compound & space group & method & remark & effective mass of electrons [m0] \\
\hline
Sc$_3$InSeTe$_5$ & R3m, no. 160 & r2SCAN+D3(BJ) & - & 0.41 \\
MgK$_2$GeSe$_4$ & I$\bar{4}$2m, no. 121 & GGA-PBEsol & - & 0.50 \\
Au$_2$MgSiSe$_4$ & Pmn2$_1$, no. 31 & r2SCAN+rVV10+SOC & doubtful & 0.48 \\
GaBiO$_2$S & P4mm, no. 99 & rVV10 & - & 0.30 \\